Calculated properties

compound	symmetry	system	method	remark	result
ordered Na1.5Li0.5SrO2	Cm	+2% biaxial strain in the (100) plane	r2SCAN meta-GGA	-	computed direct gap Eg,dir 3.479 eV
NiB4	R-3m	+1% biaxial strain in the (0001) plane	r2SCAN meta-GGA	without LO-TO splitting	highest-frequency Γ mode without LO–TO splitting 960 cm⁻¹